VSi2 (space group P6222), B trapped at a vacancy of V, B next to 4 Si and 3 V | r²SCAN | vibrational energy ħω of B in the fixed host (lowest of three modes): 69 meV | vibrational energy ħω of B in the fixed host (middle of three modes): 91 meV | vibrational energy ħω of B in the fixed host (highest of three modes): 94 meV
ZrN (space group Fm-3m, no. 225), B bound to the N vacancy, B coordinated by 6 Zr | r²SCAN | vibrational energy ħω of B in the fixed host (lowest of three modes): 80 meV | vibrational energy ħω of B in the fixed host (middle of three modes): 80 meV | vibrational energy ħω of B in the fixed host (highest of three modes): 80 meV
Mo₂C (space group Pbcn, no. 60), interstitial boron diffusion, B at the maximum of the energy profile for [001] diffusion, neighboring 6 Mo | r²SCAN | vibrational energy ħω of B in the fixed host (lower of two modes across the path): 49 meV | vibrational energy ħω of B in the fixed host (higher of two modes across the path): 125 meV
Mo₃Al (space group Pm-3n, no. 223), B bound to the Al vacancy, B coordinated by 12 Mo | r²SCAN | vibrational energy ħω of B in the fixed host (lowest of three modes): 28 meV | vibrational energy ħω of B in the fixed host (middle of three modes): 28 meV | vibrational energy ħω of B in the fixed host (highest of three modes): 28 meV
NbAl₃ (space group I4/mmm, no. 139), interstitial boron diffusion, highest saddle point for diffusion in the (001) plane, B coordinated by 4 Al and 2 Nb | r²SCAN | vibrational energy ħω of B in the fixed host (lower of two modes across the path): 55 meV | vibrational energy ħω of B in the fixed host (higher of two modes across the path): 98 meV